Calculated properties

When YScAl2O6 (space group Pmn21) is calculated with r²SCAN, the volume per atom is 9.8 Å³ per atom.

When SrLu2F8 (space group C2/m) is calculated with PET-MAD-S 1.6 (machine-learned potential), the volume per atom is 12.7 Å³ per atom.

We ran MACE-MPA-0 (machine-learned potential) on Li4OCl2 (space group I4/mmm) and found that its volume per atom is 13.8 Å³ per atom.

We ran rev-vdW-DF2 on BaPdAs (space group P-6m2) and found that its volume per atom is 26.7 Å³ per atom.

We ran MACE-MPA-0 (machine-learned potential) on monoclinic Ca3PbAg4Bi4 (space group Cm) and found that its volume per atom is 27.5 Å³ per atom.

We ran TM on rhombohedral CsRb2Ag3AsP (space group R3m) and found that its volume per atom is 28.7 Å³ per atom.

When Mn3FeSn2F12 (space group C2) is calculated with r²SCAN, the volume per atom is 14.9 Å³ per atom.

When tetragonal Zn2PAt (space group I-42d) is calculated with HSE, the volume per atom is 27.1 Å³ per atom.

When Ti5Mn3In (space group Imm2) is calculated with MACE-MPA-0 (machine-learned potential), the volume per atom is 15.0 Å³ per atom.

We ran PET-OMat-S (machine-learned potential) on monoclinic MgCdS2 (space group Cm) and found that its volume per atom is 24.6 Å³ per atom.

When CsCl-type YAl is calculated with vdW-DF-cx, the volume per atom is 22.8 Å³ per atom.

When orthorhombic MgCu2SnSe4 (space group Pmn21) is calculated with GGA-PBEsol, the volume per atom is 23.6 Å³ per atom.

We ran PET-OMat-S (machine-learned potential) on orthorhombic VCu3O6 (space group Cmc21) and found that its volume per atom is 13.3 Å³ per atom.

We ran GGA-PBEsol on hexagonal Ti3Ir2Zn3 (space group P-62m) and found that its volume per atom is 15.3 Å³ per atom.

When orthorhombic SrAg5Se4 (space group Immm) is calculated with GGA-PBEsol, the volume per atom is 23.0 Å³ per atom.

We ran r²SCAN on tetragonal CoSnPb (space group P4/mbm) and found that its volume per atom is 19.4 Å³ per atom.

We ran r2SCAN+rVV10 on monoclinic FeSbSe (space group P21/c) and found that its volume per atom is 17.8 Å³ per atom.

When Ti3ZrO (space group Pm-3m) is calculated with MACE-MPA-0 (machine-learned potential), the volume per atom is 15.3 Å³ per atom.

When SrRuSi3 (space group I4mm) is calculated with PET-OMAD-S (machine-learned potential), the volume per atom is 17.7 Å³ per atom.

When trigonal Rb2NaIrBr6 (space group P-3m1) is calculated with PET-OMAD-S (machine-learned potential), the volume per atom is 32.9 Å³ per atom.

When rhombohedral Mg3V2O8 (space group R-3m) is calculated with r²SCAN, the volume per atom is 10.9 Å³ per atom.

We ran r2SCAN+rVV10 on PtNi2B (space group Cmcm) and found that its volume per atom is 10.3 Å³ per atom.

We ran HSE on RbSrSb (space group P4/nmm) and found that its volume per atom is 46.2 Å³ per atom.

We ran r2SCAN+D3(BJ)-ATM on FrCdI3 (space group C2/m) and found that its volume per atom is 47.6 Å³ per atom.